Calculated properties

stishovite (silica) [P4₂/mnm], temperature: 600
functional: Boltzmann equation in r²SCAN
mean lattice thermal conductivity in r2SCAN at 600 K: 34.8 W/(m K)
lattice thermal conductivity in its worst direction at 600 K by the Boltzmann equation in r2SCAN: 26.75 W/(m K)
ratio of the best direction's lattice thermal conductivity to the worst's at 600 K by the Boltzmann equation in r2SCAN: 1.90
mean width of the phonons, as a share of their frequency, at 600 K by the Boltzmann equation in r2SCAN: 1.20 %
share of the lattice thermal conductivity that is tunnelling between modes at 600 K by the Boltzmann equation in r2SCAN: 2.00 %

Li₂Cu₈B₁₉C₂₂N₁₉I₁₀ [P1]
functional: hybrid DFT (HSE06)
computed least direct gap: 0.58 eV
computed band gap with spin-orbit coupling: 0.59 eV

C₁₁H₁₀BN₂F₃ [P1]
functional: r²SCAN+rVV10
formation energy: -0.2 eV per atom

LiHfZrIr₂CuSn₂ [R3m]
functional: r²SCAN+rVV10
magnetic moment: 0.0 μB per atom

Mo₂C₈O₂NCl₂F₂ [Amm2]
functional: r²SCAN, for the best-conducting or the mean polarisation
energy of the lowest plasmon for the best-conducting or the mean polarisation: 2.54 eV

Ni₃GeO₆ [R3], gap: HSE06, wavelength: 589, thickness: 500
functional: r²SCAN+U with independent particles and HSE06's gap, at long wavelengths
long-wave refractive index by independent particles: 2.69
long-wave birefringence by independent particles: 0.092

GaAl4 [P-3m1]
functional: revTPSS
density: 3.61 g/cm³
states at Fermi level: 0.40 per eV per atom

LiAuGe₂Cl₆ [R-3], (11-20) surface
functional: DFT (r2SCAN)
surface energy: 0.1 J/m²

LiAlSi₃As₄ [Pmc2₁]
functional: r²SCAN+rVV10
volume: 22 Å³ per atom

OsSiTe [P2₁/c]
functional: HSE06, on the structure from r²SCAN+rVV10
electronic permittivity in HSE06: 15.34

Ca2Ge3O8 [C2/m], temperature: 300
functional: Boltzmann equation in the hybrid HSE06
mean lattice thermal conductivity in HSE06 at 300 K: 7.5 W/(m K)
lattice thermal conductivity in its worst direction at 300 K by the Boltzmann equation in HSE06: 6.01 W/(m K)
ratio of the best direction's lattice thermal conductivity to the worst's at 300 K by the Boltzmann equation in HSE06: 1.66
mean width of the phonons, as a share of their frequency, at 300 K by the Boltzmann equation in HSE06: 2.49 %
share of the lattice thermal conductivity that is tunnelling between modes at 300 K by the Boltzmann equation in HSE06: 6.38 %

double perovskite Ca₂CoTeO₆
functional: r²SCAN+U
volume: 12 Å³ per atom

RhBi₃ [Pnma]
functional: DFT (r2SCAN)
phonon-limited resistivity at 300 K along the best direction: 53.43 μΩ cm
ratio of the highest to the lowest resistivity by direction: 2.58
phonon-limited resistivity at 77 K by Ziman's formula in r2SCAN: 19.75 μΩ cm
rise of the phonon-limited resistivity with temperature at 300 K in r2SCAN: 0.340 % per K
Drude lifetime of the electrons at 300 K in r2SCAN: 5.3 fs
plasma energy in r2SCAN: 3.26 eV

ZrIn₂ [I4₁/amd]
functional: isotropic Eliashberg theory in r²SCAN
superconducting temperature by isotropic Eliashberg theory: 0.0 K

MgTe [P6422]
functional: DFT (r2SCAN)
electronic permittivity: 6.32

Th3As4 [I-43d], carriers: holes
functional: a model fitted to full electron-phonon transport (PBEsol, on bands fitted to HSE06's, with spin-orbit coupling)
peak power factor with holes: 24 μW/(cm K²)